DFT results

At the r²SCAN on r²SCAN+rVV10 geometries level, a slab model of the monoclinic ZrO2 (001) surface (P21/c, free-standing, 6 cation layers) (2×1 cell, bare, doped with 1 Al for Zr and 1 interstitial H per 54 Å² cell, dopants in the second cation layer) (remark: not checked against measurements) shows a solution energy (corundum and H2O consumed, monoclinic ZrO2 formed) of -0.033 eV per Al and a dopant-induced shift in the vacuum-level step ΔE_vac (dopant side minus far side) of -0.11 eV.

At the PBEsol on r²SCAN+rVV10 geometries level, a free-standing (110) film of 6 cation layers cut from rutile (P42/mnm) GeO2 (2×1 cell, bare, doped with 2 Al for Ge and 1 O vacancy per 36 Å² cell, dopants in the outermost cation layer) (remark: not checked against measurements) shows a solution energy (taking up corundum and giving off rutile GeO2) of 0.276 eV per Al and a dopant-induced shift in the vacuum-level step ΔE_vac (dopant side minus far side) of -0.66 eV.

According to PBEsol on r²SCAN+rVV10 geometries, a slab model of the monoclinic HfO2 (-111) surface (P21/c, free-standing, 6 cation layers) (with 2 H2O taken up on each face, doped with 1 Al for Hf and 1 interstitial H per 44 Å² cell, dopants in the outermost cation layer) (remark: not checked against measurements) has a solution energy (corundum and H2O consumed, monoclinic HfO2 formed) of 0.314 eV per Al.